With rev-vdW-DF2//r²SCAN+rVV10, we obtain for the etch step (*O)3SiCl + H2O(g) → (*O)2SiCl(OH) + *OH (H2O breaking the Si-O back bond) on α-cristobalite SiO2(101) with 4.9 Cl per nm² (1.63 nm² cell) (remark: not checked against measurements) an adsorption energy ΔE$_{ads}$ of the unreacted species (more negative = more strongly bound) of -0.21 eV and a reaction energy from separated reactants to product of -0.07 eV.